{"compound": "ZnAgNaSiTe4", "space_group": "I-4, No. 82", "method": "HSE06", "remark": "without LO-TO splitting", "top zone-centre optical mode [1/cm]": 358}
{"compound": "GeTe2", "space_group": "Fdd2, No. 43", "system": "(001) biaxial strain, ε = +3%", "method": "PET-OMat-S+D3(BJ) (machine-learned potential)", "remark": "without LO-TO splitting", "top zone-centre optical mode [1/cm]": 245}
{"compound": "AgPt intermetallic", "space_group": "P4/nmm, No. 129", "method": "PBEsol", "remark": "without LO-TO splitting", "top zone-centre optical mode [1/cm]": 189}
{"compound": "Ta2WMoP4", "space_group": "Amm2", "method": "MS1", "remark": "doubtful: it includes the strain energy of another functional's geometry", "formation energy [eV/atom]": -0.64}
{"compound": "strontium titanium fluoride (SrTiF5)", "space_group": "C2/c, No. 15", "system": "6 GPa", "method": "HSE06", "volume [Å³ per atom]": 13.7}
{"compound": "Ir2GeSb", "space_group": "Pmc21, No. 26", "method": "PET-OMAD-S (machine-learned potential)", "frequency of the lowest Γ-point optical mode (negative values denote imaginary frequencies) [1/cm]": 69.32}
{"compound": "TiAu4 intermetallic", "space_group": "I4/m, No. 87", "method": "HSE06", "D(E) averaged from about 0.4 eV below to about 0.4 eV above EF [states/eV per atom]": 0.468}
{"compound": "AlInS3", "space_group": "Cc", "method": "DSH", "computed Eg [eV]": 4.09}
{"compound": "GaAl4P4As", "space_group": "Imm2, No. 44", "method": "r²SCAN", "volume [Å³ per atom]": 20.9}
{"compound": "CaSnO3", "space_group": "R-3", "method": "HSE06", "remark": "doubtful: it includes the strain energy of another functional's geometry", "formation energy [eV/atom]": -2.34}
{"compound": "Cd7Sn", "space_group": "Fm-3m", "method": "r²SCAN", "remark": "without LO-TO splitting", "top zone-centre optical mode [1/cm]": 130}
{"compound": "Nb10FeCo intermetallic", "space_group": "I4/mmm, No. 139", "method": "WC", "remark": "doubtful: it includes the strain energy of another functional's geometry", "mixing energy relative to Nb5Fe and Nb5Co in the P4/mmm structure [meV/atom]": 6.914}
{"compound": "MgAgIn intermetallic", "space_group": "F-43m, No. 216", "method": "optPBE-vdW", "bulk modulus B0 [GPa]": 48}
{"compound": "BaCaBiSbO6", "space_group": "R3", "method": "SOGGA11", "mean electronic dielectric constant ε∞": 4.971, "directionally averaged long-wavelength refractive index": 2.230, "birefringence Δn (ne − no)": -0.097}
{"compound": "Nb2Fe", "space_group": "I4/mcm", "method": "MACE-MPA-0 (machine-learned potential)", "elastic stiffness constant C44 [GPa]": 52.72, "ν (Hill average)": 0.366, "longitudinal sound speed in the polycrystalline material [km s⁻¹]": 5.563, "transverse sound velocity vt of the polycrystalline aggregate [km s⁻¹]": 2.560, "elastic Debye temperature θD [K]": 342.2}
{"compound": "ZrV2C2", "space_group": "Immm", "system": "on the lattice of ZrTa2C2", "method": "LDA", "D(E) averaged from about 0.2 eV below to about 0.2 eV above EF [states/eV per atom]": 0.486}